First-principles data

NdGa3(BO3)4 (R32), Ga on Nd's site / DD-RSH-CAM (remark: 4f levels left out) / (0/2−) thermodynamic transition level above the valence band edge 5.42 eV / (0/2−) thermodynamic transition level below the conduction band edge 3.12 eV
BaZn2Si2 (barium zinc silicide) (I4/mmm, No. 139), (0 0 1) facet, terminated by a half layer of Ba, with Si beneath / r²SCAN / average surface stress (fxx + fyy)/2 (positive in tension) 2.0 N/m
TmPd2Si2 (I4/mmm), (001) surface, ending in half a plane of Si over Tm / r²SCAN / E_vac − EF 4.41 eV
zinc-blende GaP (F-43m), Si on Ga's site / HSE06 / total spin moment for q = +1 0 μ_B
GaAl2N3 (gallium aluminum nitride) (Cc, No. 9), Mg substituting for Al (MgAl), 4a (0, 0.25, 0.5) / HSE06 (remark: further charges may be stable) / (0/1−) thermodynamic transition level above the valence band edge 0.74 eV / (0/1−) thermodynamic transition level below the conduction band edge 3.82 eV
monoclinic wolframite-type CuWO4 (P2/c), (100) surface, ending in half a plane of Cu over O / r²SCAN / theoretical energy gap at the surface 0.97 eV
Rh2CrSn (I4/mmm), (101) surface, ending in Rh over Sn / r²SCAN / E_vac − EF 4.39 eV
2H-WS2 (P63/mmc, No. 194), sulfur–tungsten divacancy (VS–VW) / r²SCAN (remark: a lower state of v_S–v_W(-1) may be missing) / Eb for V(S)^× + V(W)′ ⇌ (V(S)–V(W))′ (> 0 is attractive) 1.81 eV
V2O5 (vanadium oxide) (Cc, No. 9), F substituting for O (F(O)), 4a (0.39, 0.24, 0.61) / HSE06 (remark: further charges may be stable) / (1+/0) thermodynamic transition level above the valence band edge 2.35 eV / (1+/0) thermodynamic transition level below the conduction band edge 0.62 eV
AuLaBaTeSe2 (Cmcm, No. 63), Te monovacancy (VTe) / r2SCAN+rVV10 with HSE06 band edges (remark: further charges may be stable) / E_ZPL (electron capture, initial charge +2) 1.30 eV / Franck–Condon shift for electron capture at charge +2 0.54 eV / mean phonon energy Eph for capture of an electron by the +2 charge state 10 meV / lower bound on the Huang–Rhys factor S for electron capture in charge state +2 56.5 / classical ΔEb for nonradiative electron capture at charge +2 0.26 eV / photoluminescence peak energy for radiative recombination of a conduction-band electron with the defect in charge state +2 0.76 eV
monoclinic ZrO2 (P21/c), vacancy of O next to interstitial H / r²SCAN / metastable (3+/2+) thermodynamic transition level above the valence band edge 2.78 eV
Sc5Sb4Te (1 1 0) (I4/m, No. 87), ScSb-terminated, with ScSb and ScSb beneath / r2SCAN+rVV10 / E_vac − EF 4.17 eV
AlTe2 (aluminum telluride) (C2/m, No. 12) / r2SCAN+rVV10 / monolayer IP 4.86 eV / monolayer electron affinity 3.87 eV / monolayer thickness excluding van der Waals radii 3.67 angstrom / interlayer d-spacing of the bulk 6.35 angstrom / distance of closest approach between atoms of different layers 3.67 angstrom
InGa2As3 (indium gallium arsenide) (Cc, No. 9), antisite As on the Ga sublattice (AsGa), 4a (0.0, 0.42, -0.0) / r2SCAN+rVV10 with HSE06 band edges / (2+/1+) thermodynamic transition level above the valence band edge 0.42 eV / (2+/1+) thermodynamic transition level below the conduction band edge 0.59 eV / (1+/0) thermodynamic transition level above the valence band edge 0.80 eV / (1+/0) thermodynamic transition level below the conduction band edge 0.21 eV
aragonite-type PrBO3, Ge substituting for B (GeB) / r2SCAN with HSE06 band edges (remark: further charges may be stable) / zero-phonon transition energy for hole capture by the q = -1 defect 3.38 eV / E_rel (h⁺ capture at q = -1) 1.24 eV / average phonon energy for hole capture in charge state -1 73 meV / lower bound to the Huang-Rhys S factor for hole capture at a centre in charge state -1 17.0 / classical nonradiative hole-trapping barrier (defect charge -1 before capture) 0.92 eV / Eem (radiative h⁺ capture, initial charge -1) 2.13 eV
InP (F-43m), V migration by the interstitial mechanism, zinc-blende, charge +3, unpaired electrons: 2 / HSE06 (remark: The program warned of excitonic_instability at the lowest form or on the highest hop, so an electronic state may not be the lowest) / three-dimensional migration energy 1.27 eV